r2SCAN+rVV10 predicts that GdFeSc30Te16S32 [Pmm2] has a calculated Eg of 0.5 eV.

HSE06 predicts that Y3ScO6 [R-3] has a calculated minimum vertical gap between the valence and conduction bands of 6.22 eV.